hafnium digermanide (HfGe2) (P3212, No. 153), point defect Zr_{Hf}, 1 in every 9 substituted by r2SCAN+SOC → N(E) within ~0.4 eV of EF 0.345 states/eV per atom
kagome-staircase nickel orthovanadate, point defect Li_{V}, 1 in every 4 substituted by r²SCAN → a 5.733 Å, unit-cell parameter b 11.39 Å, lattice constant c 8.223 Å, average distance from the dopant site to its 4 nearest neighbors 1.983 Å, relative change in volume per atom -2.004 %
RuAl6 (Cmcm), In substituting for Al (site 3 of 3), 1 in 24 by r2SCAN+rVV10 → substitutional energy 0.76 eV
WRh3 (P63/mmc, No. 194) by HSE03 (remark: doubtful: the average over energy may be far from the value at the Fermi level itself, and can even change the other way) → N(E) within ~0.4 eV of EF 0.597 states/eV per atom